Formula & Symmetry & Functional & Formation energy [eV/atom] \\
\hline
Mg$_7$Ag$_2$ & P$\bar{3}$m1 & r2SCAN & -0.08 \\
ZnCr4Se8 & F-43m & r2SCAN & -0.77 \\